{"compound": "peroxide defect formed by hole self-trapping (charge state +2) in a-InGaZnO4 (cooling rate 3 K/ps)", "system": "on atoms within a few Å of an O site at the top of the valence band, originally bonded to Zn at 1.86 Å, In at 2.03 Å, In at 2.10 Å", "method": "HSE06", "remark": "a learned potential made the glass; not checked against measurements, and a related check on crystals missed; one site in one model", "transition level (2+/0) below Ec [eV]": 1.40, "transition level (2+/0) above Ev [eV]": 1.15}
{"compound": "substitutional N on the O site in amorphous In-Ga-O (In:Ga = 1:5)", "system": "at an O site originally bonded to Ga at 1.89 Å, Ga at 1.93 Å, Ga at 2.06 Å, Ga at 2.28 Å", "method": "r2SCAN", "remark": "a learned potential made the glass; not checked against measurements, and a related check on crystals missed; a single hole may be bound too weakly; one site in one model", "acceptor level (0/-) below Ec [eV]": 1.09, "acceptor level (0/-) above Ev [eV]": 0.92}
{"compound": "hydrogen interstitial (H_i) in a-In-Ga-Zn-O with In:Ga:Zn = 3:1:1", "system": "168-atom sample no. 5", "method": "HSE06", "remark": "a learned potential made the glass; not checked against measurements; the RPA puts such levels lower in energy", "thermodynamic transition level (+1/-1) below EC (most favorable site per charge state, only hydride configurations at q = -1) [eV]": -1.00, "depth of the thermodynamic transition level ε(+1/-1) below the CBM, using the most stable site for each charge [eV]": -0.56}
{"compound": "oxygen interstitial (O_i) in a-In-Ga-Zn-O with In:Ga:Zn = 4:1:1", "system": "at a site where it rests at charge 0 as a peroxide ion, with O bonded to Ga at 1.94 Å, Zn at 2.11 Å, In at 2.47 Å, and O bonded to In at 2.25 Å, In at 2.29 Å", "method": "HSE06 (relaxed in HSE06)", "remark": "a learned potential made the glass; not checked against measurements, and a related check on crystals missed; one site in one model", "acceptor level (0/-) below Ec [eV]": 0.82, "double acceptor level (-/2-) below Ec [eV]": 0.66, "transition level (0/2-) above Ev [eV]": 1.56, "acceptor level (0/-) above Ev [eV]": 1.47, "double acceptor level (-/2-) above Ev [eV]": 1.64}
{"compound": "substitutional nitrogen impurity (N_O) in amorphous In-Ga-Zn-O of composition In:Ga:Zn = 1:1:4", "system": "at an O site originally bonded to Zn at 1.97 Å, Zn at 1.97 Å, In at 2.08 Å, In at 2.48 Å", "method": "r2SCAN", "remark": "a learned potential made the glass; not checked against measurements, and a related check on crystals missed; a single hole may be bound too weakly; one site in one model", "donor level (+/0) below Ec [eV]": 0.41, "acceptor level (0/-) below Ec [eV]": 0.55, "donor level (+/0) above Ev [eV]": 0.75, "acceptor level (0/-) above Ev [eV]": 0.62}
{"compound": "O_i defect in amorphous In-Zn oxide, cation ratio In:Zn = 2:1", "system": "at a site where it rests at charge 0 as a peroxide ion, with O bonded to In at 2.07 Å, In at 2.37 Å, and O bonded to Zn at 2.02 Å, In at 2.26 Å, In at 2.28 Å", "method": "HSE06 (relaxed in HSE06)", "remark": "a learned potential made the glass; not checked against measurements, and a related check on crystals missed; the RPA puts such levels lower in energy; one site in one model; includes a lasting rearrangement of the glass", "transition level (0/2-) below Ec [eV]": 0.84}
{"compound": "interstitial O2 in amorphous InGaZnO_x (In:Ga:Zn = 1:3:2)", "system": "at a site beside a void where it rests at charge 0 as a triplet O2 molecule, with O bonded to no metal, and O bonded to no metal", "method": "HISS", "remark": "a learned potential made the glass; not checked against measurements, and a related check on crystals missed; one site in one model", "transition level (0/2-) below Ec [eV]": 1.14, "acceptor level (0/-) below Ec [eV]": 1.76, "double acceptor level (-/2-) below Ec [eV]": 0.52}
{"compound": "hydrogen interstitial (H_i) in a-In-Ga-Zn-O with In:Ga:Zn = 3:1:2", "system": "168-atom sample no. 2", "method": "HISS", "remark": "a learned potential made the glass; not checked against measurements", "thermodynamic transition level (+1/-1) below EC (most favorable site per charge state, only hydride configurations at q = -1) [eV]": -0.55, "depth of the thermodynamic transition level ε(+1/-1) below the CBM, using the most stable site for each charge [eV]": -0.53}